Relaxed structures from a DFT study of an As dangling bond (backed by one As, one Ga and one In) near the interface of Al2O3 on As-terminated In0.5Ga0.5As(001)

They can include metastable forms and reference structures, such as a clean host or a free molecule. Learned potentials proposed many of the starting structures, and made any amorphous part.

A reaction's end (Al58As56ClGa24H4In24O81, net moment 1 μB), relaxed in r2SCAN:
248
Lattice="11.849 0 0 0 11.7451 0 -0.5169 -0.4714 31.2563" pbc="T T T"
As 0.919 0.735 0.224
As 4.136 4.696 0.209
As 7.955 2.08 0.257
As 8.113 7.733 0.256
As 10.636 4.817 0.385
H 5.242 5.719 0.421
As 0.657 6.485 0.474
As 9.596 9.693 0.638
As 3.464 9.354 0.654
In 5.792 8.709 1.549
In 11.791 2.75 1.557
Ga 2.639 11.47 1.603
Ga 8.519 -0.003 1.737
In 5.714 2.928 1.679
Ga 8.998 5.925 1.845
Ga 2.606 5.703 1.886
In 11.688 8.592 1.866
As 4.097 1.296 3.003
As 10.077 1.375 3.099
As 7.378 4.407 3.098
As 4.174 7.175 3.161
As 7.249 10.164 3.197
As 1.408 4.104 3.285
As 1.379 10.121 3.287
As 10.128 7.273 3.497
Ga 8.678 2.818 4.552
Ga 2.795 8.625 4.642
In 5.644 11.649 4.621
Ga 2.837 2.711 4.659
In 5.7 5.702 4.67
Ga 8.642 8.736 4.746
In 11.573 11.603 4.65
In 11.706 5.629 4.756
As 7.312 1.349 6.05
As 1.41 1.276 6.102
As 4.158 4.188 6.142
As 10.008 4.212 6.131
As 1.444 7.173 6.133
As 7.272 7.212 6.136
As 4.11 10.132 6.109
As 10.026 10.163 6.181
Ga 8.653 -0.102 7.565
In 5.754 2.752 7.615
In 11.657 2.756 7.562
Ga 2.779 5.689 7.561
Ga 8.656 5.73 7.565
In 11.655 8.636 7.581
In 5.695 8.683 7.608
Ga 2.747 11.56 7.586
As 10.042 1.311 9.031
As 1.388 4.26 9.015
As 4.114 7.155 9.032
As 10.026 7.181 9.04
As 7.307 10.168 9.035
As 4.131 1.274 9.05
As 7.315 4.271 9.063
As 1.395 10.102 9.064
Ga 2.761 2.787 10.444
In 11.635 -0.159 10.501
Ga 8.704 2.795 10.48
In 5.682 5.712 10.534
In 11.6 5.678 10.5
Ga 2.749 8.592 10.5
Ga 8.661 8.685 10.483
In 5.742 -0.15 10.562
As 1.365 1.389 11.906
As 7.294 7.203 11.948
As 4.165 10.029 11.939
As 7.349 1.385 11.984
As 4.107 4.187 11.983
As 10.056 4.178 12.005
As 1.345 7.135 11.958
As 10.026 10.143 11.966
Ga 2.785 -0.136 13.194
Ga 8.627 5.675 13.347
Ga 8.745 -0.045 13.435
Ga 2.651 5.6 13.399
In 11.597 8.623 13.405
In 5.771 2.819 13.516
In 5.749 8.624 13.529
In -0.189 2.752 13.552
As 1.312 10.328 14.63
As 4.112 1.223 14.745
As 4.014 7.043 14.807
As 9.945 7.097 14.815
As 7.406 10.244 14.847
As 7.284 4.404 15.019
As 10.097 1.321 15.111
As 1.378 4.19 15.093
Ga 2.757 8.85 15.901
In 5.666 -0.161 16.316
Ga 8.756 8.728 16.266
Ga 2.767 2.475 16.396
Ga 8.661 2.908 16.432
In 11.447 5.646 16.416
In -0.091 -0.224 16.579
In 5.467 5.683 16.553
As 0.684 7.953 17.125
As 6.59 7.913 17.486
As 4.63 9.499 17.571
As 4.527 3.492 17.733
H 8.423 0.318 17.75
As 2.12 0.531 17.781
As 7.315 1.354 17.782
As 10.663 9.413 17.812
As 9.961 4.456 18.251
Cl 1.743 7.755 19.114
H 4.688 9.876 19.299
Al 2.998 3.961 19.446
O 9.634 -0.285 19.745
O 1.381 4.629 19.743
O 6.885 5.91 19.828
Al -0.166 3.713 19.865
Al 6.935 7.844 19.924
O 0.008 1.929 19.964
Al 8.641 5.707 19.981
Al 1.599 1.037 20.1
Al 7.452 1.737 20.23
O 6.989 9.594 20.197
O 4.508 0.369 20.398
O 8.808 7.477 20.396
Al 10.411 1.023 20.502
O 9.136 2.31 20.521
O 3.814 5.192 20.519
Al 8.342 10.664 20.541
O 2.754 2.502 20.642
Al 5.585 10.774 20.621
O 6.092 2.811 20.717
Al 4.496 1.978 20.81
O 7.122 0.152 20.949
Al 5.466 5.76 20.875
Al 2.091 5.91 20.973
O 5.471 7.523 21.107
O 1.172 -0.123 21.317
O 11.145 3.858 21.588
O 8.743 4.95 21.606
O 0.362 6.418 21.633
O 2.685 7.479 21.613
Al 9.878 8.238 21.672
O -0.287 8.9 21.907
O 9.152 9.864 21.899
Al 9.345 3.313 22.014
Al 4.192 8.311 22.093
O 4.759 10.028 22.084
O 10.516 0.737 22.283
O 1.984 4.78 22.449
O 6.245 5.147 22.405
Al 0.678 10.403 22.411
O 4.414 2.691 22.521
Al 6.187 3.35 22.474
Al 1.092 7.841 22.485
O 7.795 2.549 22.638
Al 0.195 4.99 22.623
Al 2.715 3.24 22.755
Al 7.935 5.902 22.927
O 9.293 7.162 22.994
O 1.927 9.402 23.124
Al 9.757 10.844 23.238
Al 11.426 1.84 23.348
O 1.251 2.443 23.321
Al 4.814 10.992 23.611
O 10.1 2.984 23.677
O 5.903 0.766 23.765
O 4.149 7.737 23.804
O 11.428 10.762 23.851
O 8.492 0.026 24.021
Al 7.492 1.483 24.02
O 3.548 0.533 24.139
O 1.246 7.272 24.173
O 6.13 3.173 24.321
O -0.389 5.148 24.32
O 7.117 7.059 24.26
Al 4.648 1.962 24.445
O 8.332 4.851 24.385
O 6.158 10.027 24.407
O 3.233 3.332 24.629
Al 8.834 7.718 24.634
Al 2.608 8.562 24.617
O 9.078 9.442 24.552
Al 5.437 7.198 24.85
Al 9.973 4.284 24.897
O 3.788 9.988 24.894
O -0.019 1.429 25.043
Al 7.741 10.459 24.988
Al 6.709 4.634 25.128
Al 1.54 2.424 25.218
O 5.155 5.49 25.315
Al -0.108 -0.264 25.428
Al 0.852 6 25.375
Al 3.035 -0.277 25.694
O 7.915 1.669 25.815
Al 3.641 4.627 25.835
O 2.531 5.922 25.986
O 9.602 6.963 25.965
Al 5.339 9.875 26.023
O 1.375 10.761 25.973
O 1.008 3.757 26.23
O 2.468 1.334 26.292
O 4.954 1.993 26.273
O 5.371 8.118 26.368
O 2.264 8.456 26.373
O 10.331 0.04 26.501
O 9.883 3.456 26.453
Al 9.544 1.669 26.612
O 7.133 10.296 26.626
Al 6.575 2.327 26.776
O 6.855 4.087 26.77
O 4.433 11.142 26.911
O 0.328 6.676 26.955
Al 10.623 7.544 27.241
O 11.167 9.245 27.277
Al 1.158 9.567 27.374
O 3.527 3.86 27.475
Al 2.183 6.995 27.506
Al 3.519 2.041 27.552
Al 1.137 3.677 27.983
Al 10.634 10.815 28.006
Al 5.239 7.635 28.094
Al 9.717 3.715 28.31
O 3.867 6.543 28.293
Al 7.698 10.034 28.288
O 9.396 1.941 28.384
O 6.912 2.018 28.442
Al 6.783 4.845 28.362
O 6.614 6.579 28.441
O 8.395 8.476 28.392
O 0.472 11.128 28.396
O 1.855 2.139 28.621
O -0.47 4.125 28.671
O 1.721 5.297 28.722
O 1.778 8.446 28.699
O 9.065 11.122 28.744
Al 4.762 11.227 28.677
O 8.491 4.918 28.767
O 10.35 6.777 28.839
O 4.716 9.174 28.819
O 4.462 1.348 28.925
Al 3.644 4.899 28.998
O 6.556 11.181 29.05
Al 8.456 6.866 29.098
Al 8.021 0.816 29.227
O 5.449 4.103 29.232
O 2.98 11.047 29.203
Al -0.055 5.762 29.31
Al 1.556 0.468 29.36
Al 3.066 9.284 29.61
Al 5.686 2.36 29.716
H 9.503 9.422 30.465

A reaction's end (Al58As56ClGa24H4In24O81, net moment 1 μB), relaxed in r2SCAN:
248
Lattice="11.849 0 0 0 11.7451 0 -0.5169 -0.4714 31.2563" pbc="T T T"
As 0.921 0.724 0.23
As 4.129 4.698 0.206
As 7.946 2.075 0.252
As 8.114 7.731 0.265
As 10.639 4.817 0.403
H 5.236 5.721 0.409
As 0.66 6.486 0.5
As 3.466 9.341 0.641
As 9.601 9.69 0.643
In 11.797 2.743 1.567
In 5.791 8.708 1.557
Ga 2.644 11.455 1.607
Ga 8.522 -0.005 1.744
In 5.716 2.927 1.685
Ga 2.616 5.698 1.903
Ga 9 5.922 1.861
In 11.689 8.595 1.888
As 4.105 1.287 3.01
As 10.084 1.369 3.111
As 7.384 4.401 3.113
As 4.185 7.172 3.178
As 7.257 10.158 3.207
As 1.417 4.096 3.297
As 1.394 10.116 3.305
As 10.134 7.267 3.514
Ga 8.689 2.813 4.572
In 5.658 11.647 4.634
Ga 2.85 2.702 4.672
In 5.714 5.701 4.69
Ga 2.811 8.619 4.668
In 11.587 11.602 4.667
In 11.719 5.624 4.772
Ga 8.652 8.732 4.765
As 1.428 1.27 6.122
As 7.327 1.339 6.071
As 4.135 10.127 6.132
As 4.173 4.178 6.158
As 10.026 4.205 6.151
As 1.46 7.161 6.157
As 7.29 7.205 6.158
As 10.044 10.155 6.197
Ga 8.675 -0.112 7.588
In 5.77 2.745 7.637
In 11.681 2.755 7.588
Ga 2.797 5.675 7.588
Ga 8.678 5.726 7.591
In 11.674 8.63 7.605
In 5.723 8.679 7.639
Ga 2.77 11.556 7.61
As 10.069 1.3 9.05
As 4.152 1.269 9.083
As 1.415 4.243 9.057
As 7.337 4.262 9.082
As 4.134 7.147 9.052
As 10.053 7.172 9.07
As 1.423 10.093 9.084
As 7.344 10.156 9.073
Ga 2.786 2.768 10.504
Ga 8.731 2.785 10.495
In 11.633 5.676 10.536
Ga 2.778 8.583 10.528
Ga 8.705 8.678 10.532
In 11.669 11.58 10.521
In 5.702 5.702 10.553
In 5.764 11.582 10.589
As 1.394 1.351 11.966
As 7.381 1.373 11.998
As 4.134 4.192 12.029
As 10.085 4.162 12.022
As 1.38 7.134 11.996
As 7.31 7.192 11.968
As 4.19 10.018 11.971
As 10.103 10.126 12.012
Ga 2.8 -0.188 13.273
Ga 8.794 -0.052 13.437
Ga 8.655 5.665 13.353
In 5.806 2.805 13.534
Ga 2.684 5.613 13.455
In -0.165 8.63 13.498
In -0.161 2.745 13.584
In 5.768 8.606 13.564
As 4.159 1.2 14.767
As 9.983 7.077 14.796
As 1.449 10.235 14.803
As 7.463 10.23 14.832
As 4.033 7.056 14.882
As 7.33 4.38 15.025
As 10.124 1.309 15.133
As 1.396 4.196 15.122
Ga 8.791 8.692 16.242
Ga 2.885 8.793 16.211
In 5.691 -0.245 16.302
Ga 2.843 2.511 16.373
Ga 8.697 2.907 16.465
In 5.542 5.684 16.543
In 11.519 5.743 16.451
In -0.091 11.487 16.597
As 0.769 7.902 17.416
As 6.658 7.917 17.47
As 4.769 9.525 17.739
H 8.425 0.326 17.765
As 2.031 0.664 17.835
As 7.306 1.351 17.762
As 4.552 3.518 17.769
As 10.711 9.354 17.795
As 9.943 4.533 18.23
H 2.364 10.673 18.886
Al 2.984 3.992 19.438
O 9.635 -0.25 19.737
O 1.377 4.693 19.758
O 6.847 5.932 19.834
Cl 2.234 9.619 19.772
Al -0.216 3.81 19.861
Al 6.899 7.875 19.9
O -0.066 2.025 19.964
Al 8.604 5.738 19.977
Al 1.507 1.164 20.152
Al 7.43 1.773 20.191
O 6.927 9.652 20.161
O 4.537 0.381 20.303
O 8.757 7.514 20.404
Al 10.362 1.081 20.503
O 9.093 2.363 20.515
Al 8.338 10.687 20.503
O 2.726 2.537 20.644
O 3.798 5.188 20.558
O 6.07 2.82 20.717
Al 5.643 10.863 20.664
Al 4.471 1.988 20.773
Al 5.442 5.792 20.889
O 7.145 0.192 20.964
Al 2.099 5.856 21.06
O 5.424 7.563 21.076
O 1.067 0.095 21.45
O 2.63 7.482 21.507
O 11.107 3.913 21.588
O 8.707 4.98 21.602
O 0.352 6.421 21.619
Al 9.837 8.266 21.672
O -0.321 8.931 21.868
O 9.105 9.888 21.882
Al 9.314 3.345 22.021
Al 4.119 8.363 22.024
O 4.753 10.074 22.043
O 10.417 0.781 22.287
O 6.211 5.164 22.412
Al 1.06 7.879 22.414
Al 0.66 10.447 22.37
O 4.385 2.682 22.506
Al 6.156 3.36 22.471
O 1.955 4.785 22.515
Al 0.153 5.014 22.644
O 7.775 2.584 22.658
Al 2.695 3.237 22.791
Al 7.906 5.922 22.927
O 9.277 7.177 22.994
O 1.932 9.432 23.041
Al 9.72 10.888 23.206
Al 11.399 1.842 23.338
O 1.215 2.464 23.339
Al 4.791 11.006 23.604
O 5.88 0.777 23.747
O 10.097 3.024 23.677
O 4.103 7.759 23.736
O 11.394 10.768 23.814
O 8.458 0.038 24.028
Al 7.466 1.498 24.019
O 3.526 0.541 24.134
O 1.209 7.34 24.119
O 7.082 7.083 24.235
O 6.088 3.184 24.319
O 11.428 5.198 24.335
Al 4.626 1.966 24.448
O 8.298 4.874 24.39
O 6.13 10.039 24.396
O 9.053 9.452 24.538
O 3.213 3.323 24.634
Al 8.806 7.732 24.632
Al 2.575 8.596 24.577
Al 5.389 7.212 24.796
Al 9.944 4.311 24.907
O 3.761 9.995 24.867
O -0.06 1.412 25.03
Al 7.718 10.461 24.982
Al 6.666 4.649 25.119
Al 1.496 2.404 25.231
O 5.106 5.508 25.284
Al 0.802 6.108 25.336
Al -0.151 -0.281 25.404
Al 3.008 -0.277 25.684
O 7.889 1.686 25.813
Al 3.595 4.638 25.823
O 2.463 5.916 25.95
O 1.342 10.751 25.938
O 9.565 6.978 25.97
Al 5.315 9.871 26.012
O 2.442 1.32 26.297
O 4.933 1.984 26.272
O 0.963 3.7 26.259
O 5.328 8.112 26.33
O 2.24 8.454 26.338
O 10.3 0.039 26.493
O 9.849 3.47 26.455
Al 9.524 1.677 26.601
O 7.109 10.272 26.618
Al 6.549 2.341 26.776
O 6.81 4.105 26.763
O 0.291 6.722 26.928
O 4.406 11.132 26.896
Al 10.577 7.561 27.258
O 11.141 9.258 27.277
Al 1.134 9.566 27.352
Al 3.494 2.047 27.547
O 3.506 3.868 27.46
Al 2.143 6.995 27.488
Al 1.097 3.666 27.995
Al 10.62 10.831 28.004
Al 5.205 7.63 28.059
Al 9.688 3.715 28.31
O 3.833 6.537 28.257
Al 7.688 10.025 28.28
O 9.376 1.937 28.375
O 6.895 2.031 28.441
Al 6.753 4.857 28.357
O 6.588 6.592 28.434
O 8.406 8.471 28.382
O 0.463 11.14 28.379
O 1.848 2.141 28.634
O 11.347 4.114 28.693
O 1.682 5.302 28.712
O 1.766 8.454 28.675
O 9.047 11.12 28.743
Al 4.746 11.231 28.661
O 8.46 4.919 28.768
O 10.336 6.766 28.849
O 4.7 9.169 28.793
O 4.449 1.35 28.913
Al 3.615 4.9 28.985
O 6.541 11.181 29.03
Al 8.437 6.864 29.106
Al 7.999 0.815 29.217
O 5.421 4.109 29.226
O 2.972 11.047 29.201
Al -0.086 5.745 29.348
Al 1.548 0.466 29.36
Al 3.056 9.282 29.595
Al 5.664 2.366 29.714
H 9.515 9.413 30.471

A reaction's end (Al58As56ClGa24H4In24O81, net moment 1 μB), relaxed in r2SCAN:
248
Lattice="11.849 0 0 0 11.7451 0 -0.5169 -0.4714 31.2563" pbc="T T T"
As 0.893 0.708 0.233
As 4.106 4.681 0.219
As 7.955 2.058 0.286
As 8.091 7.709 0.26
As 10.605 4.784 0.393
H 5.219 5.692 0.446
As 0.627 6.461 0.503
As 9.58 9.668 0.644
As 3.442 9.33 0.663
In 11.767 2.723 1.567
In 5.771 8.688 1.554
Ga 2.616 11.445 1.614
In 5.692 2.896 1.677
Ga 8.515 11.715 1.74
Ga 8.968 5.894 1.846
Ga 2.582 5.684 1.899
In 11.662 8.572 1.883
As 4.076 1.27 3.006
As 10.062 1.346 3.107
As 7.352 4.377 3.097
As 4.157 7.153 3.164
As 7.235 10.14 3.196
As 1.387 4.078 3.288
As 1.361 10.096 3.296
As 10.1 7.241 3.5
Ga 8.659 2.79 4.547
Ga 2.783 8.602 4.646
In 5.628 11.621 4.619
Ga 2.817 2.687 4.66
In 5.681 5.677 4.669
Ga 8.618 8.709 4.747
In 11.557 11.579 4.657
In 11.682 5.6 4.758
As 7.294 1.323 6.045
As 1.392 1.253 6.101
As 4.138 4.165 6.139
As 9.987 4.175 6.125
As 1.428 7.146 6.125
As 7.251 7.185 6.133
As 4.098 10.107 6.111
As 10.007 10.136 6.177
Ga 8.639 5.696 7.55
In 5.736 2.728 7.606
In 11.638 2.729 7.56
Ga 2.76 5.667 7.558
In 11.639 8.608 7.57
In 5.683 8.657 7.609
Ga 2.733 11.542 7.578
Ga 8.636 11.618 7.56
As 4.109 1.258 9.041
As 10.025 1.282 9.031
As 1.369 4.235 9.008
As 4.096 7.132 9.031
As 10.014 7.138 9.011
As 1.379 10.081 9.047
As 7.303 10.14 9.033
As 7.292 4.249 9.054
Ga 2.748 2.774 10.439
Ga 8.678 2.771 10.465
In 5.657 5.68 10.534
In 11.58 5.65 10.484
Ga 2.734 8.583 10.485
Ga 8.669 8.642 10.458
In 11.619 11.55 10.493
In 5.723 11.575 10.534
As 1.354 1.358 11.892
As 1.325 7.121 11.933
As 7.276 7.187 11.923
As 4.149 10.02 11.924
As 7.319 1.359 11.96
As 4.078 4.169 11.997
As 10.03 4.16 11.987
As 10.04 10.072 11.953
Ga 2.778 -0.144 13.192
Ga 8.593 5.656 13.324
Ga 8.741 -0.094 13.352
Ga 2.636 5.625 13.384
In 11.618 8.588 13.432
In -0.217 2.713 13.511
In 5.766 2.803 13.51
In 5.737 8.61 13.502
As 1.425 10.231 14.673
As 4.125 1.186 14.76
As 4.006 7.056 14.81
As 9.915 7.07 14.807
As 7.388 10.235 14.806
As 10.029 1.278 15.007
As 1.314 4.222 15.035
As 7.271 4.388 14.991
Ga 2.899 8.841 16.059
Ga 2.817 2.634 16.246
Ga 8.703 8.707 16.229
In 5.674 -0.237 16.346
Ga 8.725 2.943 16.415
In 11.399 5.65 16.448
In -0.259 11.384 16.35
In 5.494 5.704 16.497
As 0.684 7.95 17.132
H 2.809 -0.182 17.44
As 6.556 7.935 17.505
H 8.431 0.345 17.743
As 1.726 0.841 17.683
As 7.315 1.376 17.75
As 4.518 3.543 17.703
As 10.619 9.388 17.779
As 4.642 9.531 17.772
As 9.965 4.522 18.349
Cl 1.634 7.762 19.168
Al 3.01 3.989 19.437
O 9.639 -0.243 19.757
O 1.395 4.641 19.793
Al -0.18 3.782 19.926
O 6.894 5.941 19.864
Al 6.916 7.873 19.929
O -0.007 1.981 19.975
Al 8.661 5.764 20.031
Al 1.565 1.083 20.114
Al 7.446 1.768 20.188
O 6.933 9.654 20.179
O 4.527 0.338 20.315
O 8.771 7.548 20.433
Al 10.391 1.078 20.518
O 2.772 2.457 20.491
O 3.819 5.202 20.538
Al 8.347 10.689 20.525
O 9.114 2.35 20.555
O 6.061 2.79 20.729
Al 5.659 10.854 20.704
Al 4.47 1.947 20.798
Al 5.466 5.787 20.892
O 7.151 0.195 20.984
Al 2.097 5.913 21.004
O 5.461 7.556 21.121
O 1.176 -0.111 21.296
O 2.679 7.494 21.621
O 11.156 3.844 21.669
O 8.743 4.988 21.654
O 0.361 6.424 21.666
Al 9.859 8.273 21.704
O -0.298 8.923 21.906
O 9.133 9.903 21.903
Al 9.319 3.343 22.058
Al 4.179 8.332 22.106
O 4.758 10.062 22.077
O 10.52 0.785 22.299
O 6.222 5.155 22.422
Al 0.669 10.427 22.407
O 4.356 2.692 22.506
Al 6.149 3.355 22.479
O 1.993 4.812 22.503
Al 1.083 7.868 22.479
O 7.771 2.592 22.675
Al 0.194 5.013 22.674
Al 2.731 3.313 22.917
Al 7.912 5.927 22.963
O 9.289 7.186 23.02
O 1.933 9.433 23.108
Al 9.747 10.891 23.235
Al 11.414 1.905 23.367
O 1.257 2.476 23.375
Al 4.797 11.006 23.637
O 10.069 3.015 23.731
O 5.887 0.784 23.757
O 4.137 7.76 23.813
O 11.416 10.772 23.843
O 8.479 0.055 24.031
Al 7.475 1.507 24.038
O 3.538 0.546 24.172
O 1.223 7.329 24.178
O 6.08 3.185 24.33
O 7.101 7.105 24.256
O 8.296 4.88 24.429
O -0.398 5.175 24.366
O 6.149 10.055 24.421
Al 4.644 1.959 24.494
Al 2.593 8.595 24.626
O 9.072 9.469 24.558
O 3.248 3.347 24.694
Al 8.824 7.747 24.652
Al 9.946 4.323 24.947
Al 5.426 7.218 24.86
O 3.781 10.001 24.904
O -0.039 1.425 25.047
Al 7.738 10.482 25
Al 6.675 4.625 25.157
Al 1.506 2.402 25.282
O 5.138 5.514 25.338
Al -0.132 -0.267 25.43
Al 0.816 6.088 25.387
Al 3.023 -0.277 25.724
O 7.892 1.682 25.836
Al 3.627 4.657 25.889
O 2.483 5.923 25.996
O 9.593 6.979 25.976
Al 5.34 9.886 26.043
O 1.357 10.757 25.964
O 2.461 1.324 26.334
O 4.949 1.977 26.308
O 0.984 3.713 26.292
O 5.361 8.131 26.38
O 2.259 8.463 26.384
O 10.314 0.052 26.512
O 9.857 3.474 26.491
Al 9.527 1.685 26.632
O 7.132 10.301 26.636
Al 6.562 2.321 26.825
O 6.818 4.082 26.797
O 4.422 11.136 26.932
O 0.301 6.72 26.971
Al 10.583 7.57 27.279
O 11.15 9.265 27.295
Al 1.143 9.573 27.384
O 3.526 3.868 27.507
Al 2.156 7.001 27.532
Al 3.507 2.048 27.594
Al 1.115 3.675 28.032
Al 10.632 10.839 28.024
Al 5.218 7.639 28.104
O 3.848 6.542 28.293
Al 7.703 10.028 28.298
O 9.386 1.936 28.405
Al 9.7 3.713 28.357
Al 6.763 4.852 28.386
O 6.596 6.587 28.445
O 8.41 8.467 28.377
O 0.475 11.146 28.393
O 6.906 2.022 28.486
O 1.859 2.145 28.665
O 11.362 4.124 28.713
O 1.697 5.314 28.737
O 1.762 8.458 28.71
Al 4.756 11.225 28.701
O 8.471 4.924 28.781
O 4.702 9.174 28.835
O 9.061 11.119 28.764
O 10.335 6.775 28.865
O 4.463 1.347 28.951
Al 3.631 4.907 29.03
Al 8.439 6.865 29.118
O 6.553 11.17 29.059
O 2.975 11.05 29.227
Al 8.012 0.807 29.26
O 5.437 4.11 29.263
Al 1.551 0.469 29.39
Al -0.076 5.763 29.351
Al 3.052 9.287 29.629
Al 5.674 2.369 29.762
H 9.503 9.392 30.475

A reaction's end (Al58As56ClGa24H4In24O81, net moment 1 μB), relaxed in r2SCAN:
248
Lattice="11.849 0 0 0 11.7451 0 -0.5169 -0.4714 31.2563" pbc="T T T"
As 0.913 0.738 0.24
As 7.959 2.091 0.205
As 4.166 4.746 0.228
As 8.124 7.775 0.265
As 10.668 4.894 0.428
H 5.27 5.778 0.4
As 0.699 6.545 0.505
As 9.61 9.74 0.629
As 3.469 9.379 0.665
In 11.816 2.792 1.551
In 5.806 8.757 1.552
Ga 2.655 11.506 1.612
Ga 8.531 0.045 1.73
In 5.751 2.974 1.662
Ga 2.641 5.759 1.909
Ga 9.021 5.99 1.878
In 11.713 8.661 1.867
As 4.12 1.355 3.006
As 10.088 1.434 3.102
As 7.4 4.456 3.11
As 4.198 7.237 3.192
As 7.26 10.222 3.205
As 1.428 4.154 3.295
As 1.402 10.176 3.314
As 10.154 7.353 3.516
In 5.664 -0.03 4.629
Ga 8.701 2.879 4.569
In 11.593 -0.07 4.658
Ga 2.863 2.773 4.667
In 5.729 5.76 4.687
Ga 2.818 8.686 4.676
In 11.73 5.693 4.76
Ga 8.66 8.812 4.76
As 1.429 1.351 6.12
As 7.326 1.417 6.074
As 4.133 10.21 6.141
As 4.174 4.257 6.163
As 10.03 4.286 6.151
As 1.459 7.234 6.163
As 7.293 7.283 6.155
As 10.041 10.245 6.199
Ga 2.767 -0.096 7.612
Ga 8.673 -0.023 7.591
In 5.771 2.828 7.637
In 11.686 2.839 7.584
Ga 2.801 5.757 7.592
Ga 8.68 5.811 7.585
In 11.67 8.717 7.594
In 5.726 8.761 7.634
As 4.144 1.37 9.094
As 10.063 1.4 9.057
As 1.412 4.333 9.064
As 7.331 4.356 9.086
As 4.129 7.242 9.058
As 10.043 7.27 9.068
As 1.404 10.194 9.081
As 7.337 10.248 9.078
In 11.653 -0.066 10.529
Ga 2.781 2.873 10.518
Ga 8.725 2.889 10.499
In 11.628 5.781 10.522
Ga 2.76 8.692 10.512
Ga 8.693 8.771 10.535
In 5.762 -0.059 10.588
In 5.7 5.8 10.557
As 1.377 1.454 11.974
As 7.378 1.475 12.006
As 4.121 4.317 12.046
As 10.07 4.294 12.023
As 1.351 7.264 11.987
As 7.297 7.3 11.99
As 4.167 10.127 11.959
As 10.076 10.229 12.03
Ga 2.801 -0.07 13.273
Ga 2.666 5.772 13.443
Ga 8.636 5.776 13.376
Ga 8.772 0.044 13.46
In 5.804 2.915 13.53
In -0.191 8.746 13.508
In -0.174 2.879 13.568
In 5.728 8.717 13.556
As 4.126 1.34 14.753
As 1.457 10.329 14.82
As 4.004 7.199 14.913
As 9.955 7.212 14.863
As 7.355 10.377 14.86
As 7.32 4.494 15.037
As 10.12 1.429 15.118
As 1.374 4.369 15.083
Ga 8.581 8.762 16.226
Ga 2.81 2.715 16.337
Ga 2.876 8.931 16.283
In 5.571 -0.104 16.37
Ga 8.695 3.005 16.459
In 5.498 5.777 16.545
In 11.483 5.814 16.48
In 0.086 0.066 16.56
As 0.745 8.009 17.468
As 6.553 7.996 17.548
As 10.685 9.614 17.522
H 8.388 0.383 17.703
As 7.289 1.434 17.729
As 4.599 3.594 17.703
As 2.186 0.901 17.836
As 4.684 9.669 17.879
As 10.019 4.479 18.227
H 0.909 7.816 18.958
Al 3.033 3.908 19.44
O 9.571 11.339 19.624
Al -0.122 3.658 19.83
O 1.43 4.609 19.753
O 6.908 5.87 19.822
O -0.043 1.827 19.918
Al 8.669 5.669 19.978
Al 6.925 7.789 19.957
Cl 1.315 10.409 20.068
Al 7.406 1.739 20.168
O 6.889 9.557 20.195
Al 1.56 1.013 20.304
Al 10.3 0.962 20.343
O 4.441 0.32 20.392
O 9.094 2.276 20.43
O 8.789 7.453 20.41
O 3.859 5.161 20.485
Al 8.28 10.604 20.484
Al 5.571 10.775 20.611
O 2.77 2.506 20.73
O 6.053 2.76 20.737
O 7.088 0.132 20.863
Al 4.477 1.915 20.894
Al 5.498 5.696 20.875
Al 2.167 5.838 21.051
O 5.459 7.462 21.119
O 2.61 7.533 21.389
O 11.201 3.761 21.527
O 8.805 4.832 21.55
O 0.449 6.224 21.709
Al 9.772 8.202 21.765
O 11.46 8.786 21.899
O 9.045 9.837 21.885
O 1.065 0.528 22.045
Al 9.428 3.182 21.999
Al 4.121 8.278 22.028
O 4.721 9.997 22.022
O 10.372 0.65 22.116
Al 0.698 10.462 22.327
O 6.298 5.064 22.384
Al 1.022 7.794 22.413
Al 6.23 3.27 22.511
O 2.274 4.888 22.549
O 7.835 2.453 22.624
O 4.453 2.63 22.587
Al 0.399 4.694 22.703
Al 2.797 3.277 22.833
Al 8.002 5.701 22.892
Al -0.135 1.627 23.032
O 9.124 7.093 23.022
O 1.911 9.4 23.025
Al 9.742 10.95 23.063
O 1.118 2.921 23.302
O 10.252 2.783 23.606
Al 4.798 10.947 23.59
O 4.078 7.685 23.736
O 5.924 0.72 23.761
O 11.334 10.65 23.751
O 8.483 -0.089 24.035
Al 7.531 1.406 24.027
O 3.564 0.507 24.145
O 1.19 7.351 24.144
O 8.436 4.683 24.318
O -0.352 5.1 24.324
O 6.175 3.167 24.353
O 6.12 9.942 24.356
Al 4.682 1.918 24.475
O 7.027 6.687 24.48
Al 2.542 8.584 24.574
O 8.969 9.214 24.644
O 0.302 1.194 24.717
O 3.214 3.221 24.676
Al 8.74 7.517 24.738
Al 10.074 4.094 24.814
Al 5.29 7.084 24.854
O 3.762 9.95 24.85
Al 7.719 10.317 24.948
Al 6.729 4.755 25.08
Al 1.544 2.358 25.241
Al -0.085 -0.37 25.294
O 5.018 5.391 25.31
Al 0.753 6.119 25.331
Al 3.02 -0.322 25.687
O 7.925 1.625 25.803
Al 3.547 4.558 25.857
O 1.369 10.65 25.915
O 2.391 5.817 25.966
Al 5.311 9.808 25.988
O 9.571 6.82 26.052
O 2.471 1.249 26.342
O 4.961 1.963 26.287
O 0.924 3.54 26.324
O 5.299 8.053 26.34
O 2.277 8.383 26.349
O 10.455 0.106 26.431
O 9.91 3.38 26.423
Al 9.529 1.631 26.614
O 7.077 10.216 26.589
Al 6.588 2.383 26.7
O 6.875 4.143 26.725
O 4.415 11.065 26.894
O 0.285 6.707 26.954
O 11.149 9.233 27.243
Al 10.559 7.538 27.285
Al 1.151 9.499 27.344
O 3.484 3.804 27.496
Al 2.138 6.931 27.492
Al 3.516 1.988 27.571
Al 10.672 10.83 27.931
Al 1.102 3.592 28.041
Al 5.201 7.59 28.075
Al 7.716 9.988 28.224
Al 9.705 3.695 28.26
Al 6.777 4.842 28.338
O 3.836 6.484 28.255
O 9.389 1.917 28.379
O 6.917 2.017 28.37
O 8.454 8.439 28.35
O 0.501 11.08 28.386
O 6.601 6.577 28.457
O 9.071 11.115 28.617
O 1.874 2.087 28.689
O 11.346 4.081 28.721
O 1.684 5.252 28.736
O 1.778 8.408 28.685
Al 4.775 11.18 28.656
O 8.484 4.894 28.765
O 4.713 9.125 28.821
O 4.485 1.297 28.922
O 10.352 6.753 28.891
Al 3.621 4.858 28.994
O 6.582 11.142 29.011
Al 8.459 6.841 29.105
Al 8.007 0.791 29.156
O 5.443 4.077 29.202
O 2.999 11.012 29.215
Al 1.568 0.414 29.369
Al -0.079 5.716 29.357
Al 3.061 9.25 29.6
Al 5.712 2.335 29.659
H 9.498 9.477 30.451
